The (110) surface of K3CrH6 in Fm-3m (8.9 Å film) was studied in r2SCAN+rVV10, where its largest spin moment on one atom equals 2.343 μB.

Within HSE12, a (1 1 0)-oriented surface of Fr2Te3 in #36 (20.8 Å film) is found to have an electron affinity of 2.83 eV.

Within HSE06 hybrid DFT, a (10-10)-oriented surface of Ca3PdIn3Sn2 in #189 (13.1 Å film) (remark: doubtful) is found to have a density of states within about 0.2 eV of the Fermi level of 0.411 states/eV per atom.

Within HSE06 hybrid DFT, a neutral Se vacancy (3-fold site) in BaCu4Se3 in Cmcm (32-atom cell) is found to have a calculated widest gap near the Fermi level of 1.105 eV and a calculated gap between filled and empty levels of 1.105 eV.

Within DFT-LDA, In(Al) in 2H delafossite CuAlO2 (1 in 18) (remark: doubtful: it includes the strain energy of another functional's geometry) is found to have a substitution energy of 5.42 eV.

Within DFT-LDA, Cs2MgBr4 in I4/mmm is found to have a bulk modulus of 24 GPa.

Within DFT (PBEsol), MgZr3Ir2NiAl2 in #38 is found to have a formation energy of -0.71 eV/atom.

Within DFT (PBEsol), a (1 0 1)-oriented surface of Nb4AlB in #124 (5.8 Å film) is found to have a surface energy of 2.73 J/m2.

Within r2SCAN+rVV10, Co6Mg3Al2Si in #71 is found to have a volume of 11.7 Å³/atom.

Within DFT-LDA, V(Sc)⁰ (site 2 of 3) in Sc5SbBi4 in #71 (30-atom cell) is found to have a density of states within about 0.4 eV of the Fermi level of 0.376 states/eV per atom.

Within r2SCAN meta-GGA, a (1 1 0)-oriented surface of TiNi2Cu in #123 (4.3 Å film) is found to have a work function of 4.52 eV.

Within HSE06 hybrid DFT, Zr(Bi) (site 2 of 2) in a sheet of ordered Sn0.5Ge0.5Bi2Te4 (1 in 8) (remark: doubtful) is found to have a work function of 4.12 eV.

A neutral Li interstitial in YF3 in P-3c1 (24-atom cell) was studied in optPBE-vdW, where its net spin moment of the cell equals 1 μB and its largest spin moment on one atom equals 0.249 μB.

Within r2SCAN meta-GGA, a film, in (101) orientation, of Mn2Co4Ga2C (about 8 Å thick (on the ordered crystal's own axes), with Rh for the outermost Co) (remark: doubtful) is found to have a work function of 4.56 eV.

In(Ga) (next to 4 N) in Ga2NP in #160 (1 in 16) was studied in r2SCAN meta-GGA, where its calculated gap between filled and empty levels equals 0.000 eV.

Within HSE06 hybrid DFT, Pb substituting for Pt (11-fold site) in Pt2Ge in P31m (1 in 18) is found to have a density of states within about 0.4 eV of the Fermi level of 0.166 states/eV per atom.

Within BEEF-vdW, Nb4O5 in #137 is found to have a density of states within about 0.4 eV of the Fermi level of 0.326 states/eV per atom.

Cl(O) (site 2 of 8) in MgNb3O8 in #8 (4.17% Cl) was studied in r2SCAN meta-GGA (remark: doubtful: the cells may differ in a second way, such as a distortion that only some of them made, so their differences needn't come from the stated change), where its density of states within about 0.4 eV of the Fermi level equals 0.182 states/eV per atom.

RbMnCl3 in Pm-3m was studied in DFT (PBEsol), where its largest spin moment on one atom equals 4.298 μB. When RbMnCl3 (phase not stated) is measured, the ordered moment is 4.2 μB (for Mn, 4.2 K, from (102) magnetic line, neutron diffraction).

A (1 0 0)-oriented surface of MgAc2O4 in #139 (5.9 Å film) was studied in HSE06 hybrid DFT, where its ionization energy equals 4.11 eV.

Au7Ag5 in #12 was studied in r2SCAN meta-GGA, where its density of states within about 0.4 eV of the Fermi level equals 0.252 states/eV per atom.

Sb(Ge) (site 1 of 2) in UCo2Ge2 in #65 (1 in 12) was studied in DFT (PBEsol), where its density of states within about 0.4 eV of the Fermi level equals 1.647 states/eV per atom, its spin polarisation near the Fermi level equals 3.41 %, its net spin moment of the cell equals 6.974 μB and its largest spin moment on one atom equals 1.723 μB.

Substitutional vanadium on the Sn site in hexagonal Ti3Sn (1 in 6) was studied in DFT (PBEsol), where its substitution energy equals 1.96 eV.

Ta2Te2Se in C2/m was studied in HSE06+D3(BJ), where its density of states within about 0.2 eV of the Fermi level equals 0.256 states/eV per atom.